Computed values

Compound & Method & Result \\
\hline
rock salt-type TiC(001) with an Y(0001) overlayer & r2SCAN+rVV10 & W$_{sep}$ 2.77 J m-2; adhesion work (no more than twice the surface energy of the metal) 2.42 J m-2; equilibrium wetting angle θ$_{eq}$ 0 deg; interlayer distance at the interface 2.11 Å \\
tetragonal CdSnAs$_{2}$(101) deposited on tetragonal Ba$_{2}$ZnN$_{2}$(110) & r2SCAN+rVV10 & W$_{sep}$ 0.69 J m-2; shortest interatomic distance across the interface 2.33 Å; interface dipole (ID) 1.79 eV \\
I-4 Ti3Ge(100) on I4/mmm MoSi2(001) & r2SCAN+rVV10 & W$_{sep}$ 3.77 J m-2; shortest interatomic distance across the interface 2.37 Å; work function difference (Ti$_{3}$Ge minus MoSi$_{2}$) -0.70 eV \\
IrSi in contact with diamond(110) & r²SCAN & interface energy per unit area 4.67 J m-2 \\